Calculated properties

* MgCaLiAsTe (P3m1, trigonal): r2SCAN meta-GGA ΔHf -1.28 eV/atom
* alpha-GeSe (Pnma, orthorhombic): HSE06+D3 ΔHf -0.27 eV/atom; vs experiment: formation enthalpy -50.3 kJ/mol, or -0.261 eV/atom (298.15 K, fluorine combustion calorimetry)
* Cu₇BiO₁₂ (Im3̄, cubic): r2SCAN+U ΔHf -0.63 eV/atom
* MgCd2As2 (P-3m1): r2SCAN+rVV10 ΔHf -0.34 eV/atom
* AuI (Cmcm, orthorhombic): r2SCAN+D4 ΔHf -0.01 eV/atom; vs experiment: AuI (P42/ncm): formation enthalpy 0 eV/atom (298 K)
* Ni₉Mg₂Ge₈ (P3̄1m, trigonal): r2SCAN meta-GGA ΔHf -0.27 eV/atom
* Hf2Ir (Fd-3m): r2SCAN meta-GGA ΔHf -0.77 eV/atom
* Y3Ga3Cr2O12 (Ia-3d): r2SCAN+U ΔHf -2.97 eV/atom